r2SCAN gives FeRh5Ga4 in R-3m a formation energy from the elements of -0.66 eV per atom.
r²SCAN+rVV10 predicts that Y2CuSb4 in P-4m2 has a formation energy from the elements of -0.80 eV per atom.
r2SCAN gives La7Ag8ZrO16 in Cm a formation energy from the elements of -2.34 eV per atom.
r²SCANh predicts that Au8Sc7TiS16 in R-3m has a formation energy from the elements of -1.39 eV per atom.
r2SCAN gives Sc3Mg4Al in Immm a formation energy from the elements of -0.14 eV per atom.
When MgH2 (P42/mnm) is measured, the formation enthalpy is -74 kJ/mol, or -0.256 eV/atom (from hydrogen-saturated metal and H2 gas, van't Hoff plot). r2SCAN predicts that magnesium hydride in Pbca has a formation energy from the elements of -0.22 eV per atom.
As measured, KN3 (I4/mcm) has a formation enthalpy of -1.4 kJ/mol, or -0.00363 eV/atom (298 K). r2SCAN predicts that tetragonal potassium azide has a formation energy from the elements of -0.19 eV per atom.
r2SCAN gives CaRu4As12 in Im-3 a formation energy from the elements of -0.45 eV per atom.
r2SCAN predicts that Ta8N11F in Pm (without spin polarization) has a formation energy from the elements of -1.36 eV per atom.
HSE06 predicts that brownmillerite Sr2ScGaO5 has a formation energy from the elements of -2.91 eV per atom.
r2SCAN predicts that Bi4Nb2O11 in P-1 has a formation energy from the elements of -2.01 eV per atom.
r2SCAN gives Hg7Cd16OsSe16S8 in P1 a formation energy from the elements of -0.52 eV per atom.
r2SCAN predicts that margarosanite (Ca2PbSi3O9) has a formation energy from the elements of -2.98 eV per atom.
r2SCAN predicts that AcMg4Ga2 in Cmmm has a formation energy from the elements of -0.35 eV per atom.
PBEsol gives La17Sc6SbO36 in P1 a formation energy from the elements of -3.40 eV per atom.
HSE06 predicts that AgBi5Nb4O18 in Cm has a formation energy from the elements of -1.93 eV per atom.
r2SCAN predicts that Y3Au4Al7 in C2/m has a formation energy from the elements of -0.75 eV per atom.
r²SCAN+rVV10 gives Pd4Cu5Al in C2/m (without spin polarization) a formation energy from the elements of -0.32 eV per atom.
r²SCAN+rVV10 predicts that Li2GeTe3 in C2/m has a formation energy from the elements of -0.48 eV per atom.
PBE0 predicts that Ag2CuPO4 in P1 has a formation energy from the elements of -1.20 eV per atom.
r2SCAN predicts that Mg10Ga4H in I222 (without spin polarization) has a formation energy from the elements of -0.09 eV per atom.
r²SCAN+rVV10 predicts that Ce5Si3 in P63/mcm has a formation energy from the elements of -0.57 eV per atom.
r²SCAN+rVV10 predicts that NaCaMnH6 in F-43m has a formation energy from the elements of -0.35 eV per atom.
r²SCAN+rVV10 gives Ge3Te4 in R-3m a formation energy from the elements of -0.03 eV per atom.